Calculated properties

When BaCrSb₂ (I4/mmm) is calculated with DFT-LDA, the net magnetic moment μ is 0.0 μB/atom.